First-principles data

compound, space group, case, theory, remark, result, lab value
cubic ordered Cs0.25Rb0.75H, Pm-3m, -, PBE+D3, -, average ε_∞ 2.895, -
monoclinic AlZnIr4B4, C2/m, "(110) surface plane, 8.5 Å film", PET-OMat-S (machine-learned potential), -, γ_surf 1.81 J m-2, -
orthorhombic ZnSb, Pbca, "(001) surface, 12.1 Å film", r²SCAN, -, conduction band minimum below the vacuum level 4.20 eV, -
tetragonal NiCoHfSi2, I-4m2, "(100) surface plane, 7.4 Å film", PBEsol, -, γ_surf 2.59 J m-2, -
monoclinic BiSb3Se2Te4, Pm, -, rev-vdW-DF2, doubtful: it includes the strain energy of another functional's geometry, ΔH_f -0.18 eV atom⁻¹, -
WMoS2Se2, Cm, "sheet, 2 layers", optB88-vdW, doubtful, conduction band minimum below the vacuum level 4.20 eV, -
monoclinic NbTiGe2Si2, C2, "(100) surface plane, 6.4 Å film", PBE, -, electronic density of states near the Fermi level (within about 0.2 eV) 0.556 states/eV per atom, -
Pb3SiC2, -, sheet, PBE, doubtful, work function 4.48 eV, -
tetragonal Nb5Te4, I4/m, "(001) surface plane, 5.4 Å film", PBEsol, -, average nearest-neighbour interatomic distance 2.711 Å; vertical distance between the film's topmost and bottommost nuclei 4.066 Å; separation of the closest pair of atoms 2.500 Å, -
trigonal Sn2CuAu, P-3m1, "(10-10) surface plane, 7.3 Å film", PBEsol, -, work function 4.27 eV, -
diamond cubic silicon, Fd-3m, "(111) surface plane, 12.5 Å film, hydrogen-capped", r²SCAN, -, conduction band minimum below the vacuum level 3.74 eV, -
zinc-blende Si0.5Ge0.5, F-43m, -, HSE06@PBE, -, calculated E_g 1.09 eV, "Si0.5Ge0.5 (alloy, amorphous): optical gap = 1.43 eV (film, hydrogenated a-Si,Ge:H, about 50 at.% Ge, magnetron sputtered, Tauc plot)"